{"formula": "amorphous In-Ga-Zn oxide (In:Ga:Zn = 3:2:1)", "case": "Ga atom (bonded to 4 O; 3.27 Å from the defect) at an O vacancy (charge +2; the missing O was bonded to 4 In; nearest metals In at 2.4 Å, In at 2.4 Å, In at 2.6 Å, In at 2.7 Å and Ga at 3.3 Å)", "xc": "LAK on r2SCAN geometries", "remark": "such values missed their lab check; a learned potential made the glass; includes a lasting rearrangement of the glass", "⁷¹Ga quadrupolar coupling constant C_Q [MHz]": 32.1}
{"formula": "amorphous In-Ga-Zn-O (In:Ga:Zn = 2:3:1)", "case": "Ga atom (bonded to 4 O; 3.00 Å from the defect) at an O vacancy holding one H (charge +1; as H on metal; the missing O was bonded to 1 In, 2 Ga and 1 Zn; nearest metals Ga at 1.8 Å, Zn at 2.2 Å, In at 2.4 Å, Ga at 3.1 Å and Zn at 3.5 Å)", "xc": "LAK on r2SCAN geometries", "remark": "such values missed their lab check; a learned potential made the glass; includes a lasting rearrangement of the glass; the sign means little, as η is near 1", "⁷¹Ga quadrupolar coupling constant C_Q [MHz]": -21.3}